Computed values

formula & symmetry & system & method & remark & result \\
\hline
silicon (100) surface, 2×1 dimer reconstruction, with one hydrogen atom on each dimer atom & - & reaction Si-H* + MoO2Cl2 → Si-MoO2Cl* + HCl at a full inhibitor layer of butylphosphonic acid (bound by BuPO3H2 + H* → PC4H10O3* + H2; 5.1 per nm²), 1.18 nm² cell & optB88-vdW//r²SCAN+rVV10 & not checked against measurements; from a constrained structure, not a true saddle; other bonds change too & ΔE‡ relative to the separated reactants 4.22 eV; activation barrier from the adsorbed state 4.67 eV; change in transition-state energy on inhibition, inhibited minus uninhibited, most favourable site on each surface 3.65 eV \\
SrRu2As2 & I4/mmm & r2SCAN structure & HSE06 + Boltzmann transport with a constant relaxation time & the same calculation in r2SCAN missed its lab check on Hall coefficients for a constant mean free path; the mean Hall coefficient's sign depends on the scattering that is assumed & normal Hall coefficient at 295 K (low field along a, negative for n-type conduction) 4.56 ×10⁻¹⁰ m³/C; low-field ordinary Hall coefficient R_H at 295 K for B ∥ c -12.8 ×10⁻¹⁰ m³/C; low-field ordinary Hall constant at 295 K, averaged over field directions (positive if hole-like) -1.23 ×10⁻¹⁰ m³/C \\
amorphous SiO2 with 4.1 OH per nm² & - & tetrakis(dimethylamido)zirconium adsorbed on a full inhibitor layer of bis(dimethylamino)dimethylsilane (bound by SiMe2(NMe2)2 + H* → SiC4H12N* + C2H7N; 2.1 per nm²), 1.45 nm² cell, gas at 10 Pa & transition-state theory on r²SCAN+rVV10 & not checked against measurements; one patch of a glass that a learned potential made; the slab has a lower form; with estimated vibrations & log10 of the equilibrium fractional coverage by the intact molecule at 250 °C, ignoring reactions -8.9 \\
aqueous [Ag(NH3)(H2O)3]⁺ ion & - & roughly tetrahedral, singlet & ωB97M-V/SMD//B3LYP-D4 with no outer waters & - & WBI(Ag–NH3) 0.27; lowest Ag–H2O bond order (Wiberg) 0.07; highest WBI among the Ag–H2O bonds 0.08 \\
Sc2Ni & Fd-3m & r2SCAN structure & HSE06 + Boltzmann transport with a constant relaxation time & the same calculation in r2SCAN missed its lab check on Hall coefficients for a constant mean free path & weak-field ordinary Hall coefficient at 295 K 7.77 ×10⁻¹⁰ m³/C \\
the reaction Ru(cymene)(chd)* + O* → Ru(chd)* + cyclo[C(CH(CH3)2)CH(O)CHC(CH3)CHCH]* on Ru(0001) & - & chd: 1,3-cyclohexadiene, cymene: p-cymene & rev-vdW-DF2 & this method missed its lab check; only an estimate, as no saddle converged & barrier height from the separately adsorbed reactants 1.58 eV \\
neutral Mg atom interacting with a second neutral Mg atom in vacuum & - & lowest electronic state found, relative to the separate atoms & scalar-relativistic r²SCAN & not checked against measurements & two-body interaction energy at 0.35 Å separation 971.8 eV; two-body interaction energy at 0.4 Å separation 697.6 eV; two-body interaction energy at 0.45 Å separation 520.8 eV; two-body interaction energy at 0.5 Å separation 404.2 eV; two-body interaction energy at 0.6 Å separation 266.7 eV; two-body interaction energy at 0.7 Å separation 162.5 eV \\
the aqueous half-reaction [Ru(C2O4)(H2O)4]⁺ + e⁻ ⇌ [Ru(C2O4)(H2O)4] & - & ligand, in any protonation state: oxalate & r²SCAN-D4/SMD//B3LYP-D4 with no outer waters and a literature proton hydration energy & the same calculation in ωB97M-V/SMD missed its lab check; the method's mean absolute error on like measurements is 0.26 V & standard electrode potential relative to the standard hydrogen electrode (SHE) -0.14 V \\
boron carbide (B4C) & Cm & interstitial titanium (Ti_i) & hybrid DFT (HSE06) & a lower state may be missing; less sure for a partly filled d or f shell; the host's gap may be too narrow; this method missed its lab check & (0/-1) thermodynamic transition level above the valence band edge 2.53 eV; (0/-1) thermodynamic transition level below the conduction band edge 1.27 eV; (-1/-2) thermodynamic transition level above the valence band edge 3.34 eV; (-1/-2) thermodynamic transition level below the conduction band edge 0.46 eV \\
amorphous InGaZnO4 quenched at 270 K/ps & - & O atom (of a hydroxyl; neighbours Zn at 1.98 Å (which has 4 O), Zn at 1.99 Å (5 O), In at 2.13 Å (5 O); H at 1.030 Å; 1.03 Å from the defect) at interstitial H (charge +1; as a hydroxyl; nearest metals Zn at 2.4 Å, Zn at 2.5 Å, Zn at 2.6 Å, Ga at 2.6 Å and In at 2.6 Å) & HSE06 ΔSCF on r²SCAN geometries & a learned potential made the glass; without the cell's charged background, about 0.2 eV higher per unit of positive charge & O 1s XPS binding energy shift vs. the mean over O atoms in the defect-free film 0.90 eV \\
reaction Rh(Me-amd)* + O* → Rh(CH3NC(CH3)NCH2)* + OH* on Rh(111) & - & Me-amd: N,N'-dimethylacetamidinate & r²SCAN+rVV10//rev-vdW-DF2 & the same calculation in rev-vdW-DF2 missed its lab check; the slab's lower magnetic state isn't used & barrier height from the separately adsorbed reactants 1.06 eV \\
Si(110)–SiO2 interface & - & Si atom (bonded to 4 O at 1.59 to 1.62 Å; 3.4 Å from the defect's centre; 2.4 Å into the amorphous SiO2 from the interface) at interstitial H (charge -1; 0.1 Å into the Si from the interface) in a stack & HSE06 ΔSCF & atoms' shifts narrowly missed their lab check; one small model of the interface; the frozen core made Si's shifts 12% too large in test molecules & Si 2p chemical shift relative to the same atom in the absence of the defect -0.86 eV \\